{"compound": "rhombohedral AuPd3Sb8", "space_group": "R-3", "system": "Pb incorporated on the Sb sublattice (Pb_Sb) (next to 1 Au, 2 Pd and 1 Sb), substitution level 1/16", "method": "r2SCAN+rVV10+SOC", "remark": "doubtful: it includes the strain energy of another functional's geometry", "substitution energy E_sub [eV]": 0.36}
{"compound": "rhombohedral Ir3Ru(11-20) surface", "space_group": "R-3m", "system": "4.0 Å thick", "method": "TM", "WF [eV]": 4.79}